1. α-Al2O3, F(O)-N(O) associate, charge +1, spin 1/2, about C1 symmetry, nucleus: O with 4 Al at 1.85 to 2.03 Å, 2.72 Å from the atom with the most spin: HSE06 principal ¹⁷O hyperfine value (smallest in size) -6.62 MHz, principal ¹⁷O hyperfine value (middle in size) -6.65 MHz, principal ¹⁷O hyperfine value (largest in size) -26.8 MHz, core-polarization part of the isotropic ¹⁷O hyperfine coupling 5.20 MHz
2. rutile GeO2 [P42/mnm], Ni on Ge's site, charge -2, spin 1, about D2h symmetry, nucleus: O with 2 Ge at 1.81 Å and 1 Ni at 1.99 Å, 1.99 Å from the atom with the most spin, mean of 4 alike: HSE06 principal ¹⁷O hyperfine value (smallest in size) -22.5 MHz, principal ¹⁷O hyperfine value (middle in size) -22.7 MHz, principal ¹⁷O hyperfine value (largest in size) -36.0 MHz, core-polarization part of the isotropic ¹⁷O hyperfine coupling 2.49 MHz